DFT results

When an In atom (bonded to 5 O; to 6 O without the defect; 2.45 Å from the defect) at an O vacancy (charge 0; the missing O was bonded to 2 In and 1 Zn; nearest metals Zn at 1.6 Å, In at 1.9 Å, In at 2.5 Å, Ga at 3.0 Å and Ga at 3.5 Å) in low-density amorphous InGaZnO4 (4.75 g/cm³) is calculated with LAK on r2SCAN geometries (remark: such values missed their lab check, which had only other elements; a learned potential made the glass), the ¹¹⁵In NQCC (C_Q) is 116 MHz.